{"formula": "AlN", "case": "sheet", "xc": "MS2", "EA [eV]": 2.23}
{"formula": "Hf2SSe2Te", "sg": "Pm", "case": "isolated sheet, 1 layer", "xc": "DFT (LDA)", "EA [eV]": 5.11}
{"formula": "N2SnSr(100)", "sg": "P4/nmm", "case": "8.0 Å film", "xc": "TPSS", "EA [eV]": 3.39}
{"formula": "gamma-CuBr", "sg": "F-43m", "case": "(110) surface, 10.1 Å film", "xc": "DFT (PBE)", "EA [eV]": 4.00}
{"formula": "rutile TiO2", "sg": "P42/mnm", "case": "(100) surface, 7.0 Å film", "lab value": "TiO2 (rutile, P42/mnm): electron affinity = 4 eV (single crystal, vacuum-reduced n-type, derived using Au work function 4.9 eV, Au Schottky barrier height)", "xc": "DFT (PBE)", "EA [eV]": 5.69}
{"formula": "InGa5P3As3", "sg": "P31m", "case": "(10-10) surface, 6.0 Å film", "xc": "HSE06@PBE", "EA [eV]": 4.27}
{"formula": "In2GaAlN4", "sg": "R3m", "case": "(11-20) surface, 5.0 Å film", "xc": "DFT (PBEsol)", "EA [eV]": 4.52}
{"formula": "monoclinic InGaO3", "sg": "C2/m", "case": "(100) surface, 12.7 Å film", "xc": "DFT (r2SCAN)", "EA [eV]": 4.46}
{"formula": "GeSnSTe", "sg": "Amm2", "case": "sheet, 2 layers", "xc": "r2SCAN+rVV10", "remark": "doubtful", "EA [eV]": 4.25}
{"formula": "hafnium disulphide (HfS2)", "sg": "P63/mmc", "case": "isolated sheet, 4 layers", "xc": "hybrid DFT (HSE06)", "EA [eV]": 5.93}
{"formula": "O6Si2SnZn(001)", "sg": "C2/c", "case": "5.1 Å film", "xc": "DFT (PBEsol)", "EA [eV]": 2.84}
{"formula": "lithium bismuthide (Li3Bi)", "sg": "P63/mmc", "case": "(10-11) surface plane, 11.2 Å film", "xc": "DFT (PBEsol)", "EA [eV]": 2.70}
{"formula": "Ag2CO3", "sg": "P21/m", "case": "(001) surface, 14.8 Å film", "xc": "DFT (PBEsol)", "EA [eV]": 5.38}
{"formula": "gallium bismuthide (GaBi)", "case": "slab cut parallel to the (110) plane, about 9 Å thick, with Sb for the outermost Bi", "xc": "HSEsol", "EA [eV]": 4.08}
{"formula": "AlGa2P3(11-20)", "sg": "P3m1", "case": "3.8 Å film", "xc": "MS2", "EA [eV]": 3.72}
{"formula": "monoclinic sodium hydroxide(010)", "sg": "P21/m", "case": "5.1 Å film", "xc": "DFT (PBEsol)", "EA [eV]": 1.69}
{"formula": "Al2SSe", "sg": "P63mc", "case": "isolated sheet, 3 layers", "xc": "r2SCAN+rVV10", "remark": "doubtful", "EA [eV]": 4.12}
{"formula": "Ga2AsP", "sg": "Cm", "case": "(010) surface, 17.6 Å film", "xc": "DFT (r2SCAN)", "EA [eV]": 3.81}
{"formula": "CdCl4Zn", "sg": "C2/m", "case": "isolated sheet, 2 layers", "xc": "PBEsol+D3(BJ)", "EA [eV]": 4.05}
{"formula": "boron nitride (BN)", "sg": "P-6m2", "case": "isolated sheet, 1 layer", "lab value": "BN (cubic, F-43m): electron affinity = -0.3 eV", "xc": "DFT (PBEsol)", "EA [eV]": 1.37}
{"formula": "BiInSe3", "case": "isolated sheet, under -0.8% of biaxial strain in its plane", "xc": "WC", "remark": "doubtful", "EA [eV]": 5.05}
{"formula": "hafnium titanate (HfTiO4)", "sg": "P21", "case": "(100) surface plane, 14.8 Å film", "xc": "DFT (PBE)", "EA [eV]": 4.93}
{"formula": "magnesium tin nitride (MgSnN2)", "sg": "R3m", "case": "(11-20) surface plane, 6.8 Å film", "xc": "PBE+rVV10L", "EA [eV]": 4.68}
{"formula": "gallium(III) arsenide (GaAs)", "case": "(110) surface plane, 18.3 Å film", "lab value": "electron affinity = 4.07 eV (single crystal, (110) face, photoelectric threshold minus gap)", "xc": "DFT (PBE)", "EA [eV]": 4.24}